Computed values

FeCo4Ni4(001) surface (I4/mmm, tetragonal), slab thickness = 5.2 Å | HISS (remark: doubtful: the k-mesh, or the interpolation on it, may be too coarse) | workfunction 4.33 eV
Hf5Co4Zn (P4/mmm), (110) surface, 4.4 Å film | r²SCAN (remark: doubtful) | workfunction 3.96 eV
MoRuNi, thin film exposing the (010) face, thickness ≈ 8 Å, indices referred to the ordered cell, Ir substituted for the outermost Ni | HSE | workfunction 5.16 eV
Ni3Cu2Al5(100) surface (Cmmm, orthorhombic), slab thickness = 6.1 Å | GGA-PBEsol | workfunction 4.72 eV
Co2AuCu3Sn6 (P312), (11-20) surface, 10.6 Å film | rMS-RPBEl | workfunction 4.23 eV
WTiO4 (P21), (001) surface, 5.1 Å film | GGA-PBEsol | workfunction 5.87 eV
ZrCu2Ga(110) surface (Fm-3m, cubic), slab thickness = 8.7 Å | GGA-PBEsol | workfunction 4.52 eV
Ti2Ni(101) surface (I4/mmm, tetragonal), slab thickness = 14.2 Å | HSE | workfunction 3.13 eV
NiSi2P3 (Imm2), (100) surface, 7.0 Å film | WC (remark: doubtful) | workfunction 5.25 eV
MgB2, thin film exposing the (10-11) face, thickness ≈ 11 Å, Au substituted for the outermost Mg | LDA | workfunction 4.94 eV
Pt2Zn4AlSi, thin film exposing the (11-20) face, thickness ≈ 10 Å, indices referred to the ordered cell | GGA-PBEsol | workfunction 4.78 eV
Ti2NbSn(001) surface (Cmcm, orthorhombic), slab thickness = 9.4 Å | MS-B86bl | workfunction 4.18 eV
HfZrW2C4(010) surface (C2/m, monoclinic), slab thickness = 6.3 Å | r²SCAN | workfunction 3.69 eV
RuAgO4(010) surface (P-1, triclinic), slab thickness = 14.4 Å | GGA-PBEsol | workfunction 5.51 eV
Hf2RuSi2(100) surface (P4/mbm, tetragonal), slab thickness = 18.8 Å | LDA | workfunction 4.35 eV
ZrPd2Cu(100) surface (I4/mmm, tetragonal), slab thickness = 7.9 Å | r²SCAN | workfunction 4.17 eV
TiS2, Ta substituting for Ti in a sheet, 25% Ta | MS2 | workfunction 5.54 eV
SrAu3Sn2(100) surface (C2/m, monoclinic), slab thickness = 8.3 Å | HISS | workfunction 4.04 eV
W5As4(110) surface (I4/m, tetragonal), slab thickness = 6.8 Å | r2SCAN+SOC | workfunction 4.11 eV
TbPo(110) surface (Fm-3m, cubic), slab thickness = 9.0 Å | HSE (remark: doubtful) | workfunction 3.23 eV
Hf4GeC2P (P-6m2), (11-20) surface, 8.3 Å film | HSEsol | workfunction 3.60 eV
V2WB6(10-10) surface (P6/mmm, hexagonal), slab thickness = 4.5 Å | r²SCAN | workfunction 5.49 eV
BaPtZn3 (I4mm), (100) surface, 4.4 Å film | HSE (remark: doubtful: the cells may differ in a second way, such as a distortion that only some of them made, so their differences needn't come from the stated change) | workfunction 2.62 eV
Ru2Co2NiAl5, thin film exposing the (11-20) face, thickness ≈ 8 Å, indices referred to the ordered cell | GGA-PBEsol | workfunction 4.88 eV
orthorhombic perovskite SrNbO3(001) surface, slab thickness = 8.5 Å | r²SCAN | workfunction 2.77 eV
Ti6CuTe2(10-10) surface (P-62m, hexagonal), slab thickness = 12.2 Å | r²SCAN | workfunction 3.71 eV
TaCrAlC(10-10) surface (P63mc, hexagonal), slab thickness = 10.3 Å | GGA-PBEsol | workfunction 4.19 eV
IrRhPd (P-3m1), (0001) surface, 13.3 Å film | r²SCAN | workfunction 5.04 eV
PdSnSe3 (P21/m), sheet, 2 layers | v2-sregTM | workfunction 5.19 eV
TaNb8 (I4/mmm), (100) surface, 19.6 Å film | LDA | workfunction 3.36 eV
Hf2Pt2InSb(110) surface (I-42d, tetragonal), slab thickness = 6.7 Å | HSEsol | workfunction 4.36 eV
VNbO4 (Cmm2), (100) surface, 9.9 Å film | optB88-vdW | workfunction 4.58 eV